crystal & symmetry & functional & result \\
\hline
Zr5Ru6Zn & Immm & r2SCAN meta-GGA & spectral position of the reflectivity minimum 520 nm; minimum reflectance of the dip 48 % \\
Ag$_5$SnSe$_6$ & C2/m, monoclinic & r2SCAN meta-GGA & intensity reflection coefficient at 450 nm 24 %; intensity reflection coefficient at 550 nm 26 %; intensity reflection coefficient at 633 nm 41 %; intensity reflection coefficient at 650 nm 45 % \\
Fe2Pd5Pt5 & C2/m & r2SCAN meta-GGA & d ln M/d ln V 0.51; modulus of hydrostatic compression 216 GPa \\
Tl$_3$Pm$_2$HoSe$_6$ & C2/m, monoclinic & r²SCAN+rVV10 & m$_e$* (DOS) 2.9 mₑ; N$_c$ at 300 K 1.3e+20 per cm³; energy offset of the second conduction band from the first 0.16 eV; effective mass of a hole (m*$_h$) 0.28 mₑ; valence-band density-of-states effective mass 0.30 mₑ; effective density of states in the valence band at 300 K 4.1e+18 per cm³ \\
Sr$_2$PN$_3$ & Cmce, orthorhombic & r2SCAN meta-GGA & pressure coefficient of the band gap dE_g/dP 21.4 meV/GPa; calculated change in band gap per unit volumetric strain -2.36 eV; calculated logarithmic volume derivative of the minimum direct bandgap -2.70 eV; modulus of hydrostatic compression 110 GPa \\
Fr$_3$Co$_2$F$_7$ & I4/mmm, tetragonal & r²SCAN+U & formation enthalpy -2.62 eV atom⁻¹ \\
YScGa4 & Immm & r2SCAN meta-GGA & bulk modulus B 82 GPa \\
KEuCu$_2$F$_8$ & I422, tetragonal & r²SCAN+U & formation enthalpy -2.79 eV atom⁻¹ \\